According to ωB97M-V/SMD//B3LYP-D4 with no outer waters, aqueous [Ce(C5H8NO2)(H2O)7]²⁺ (tricapped trigonal prismatic, doublet, ligand bound by 1 amine N and 1 carboxyl O; ligand, in any protonation state: L-prolinate) has a Wiberg bond order of the Ce–O(carboxyl) bond of 0.43, a Ce–N(amine) Wiberg bond index of 0.33, a smallest Ce–O(water) Wiberg bond index (WBI) of 0.27 and a maximum Ce–OH₂ Wiberg bond index of 0.28.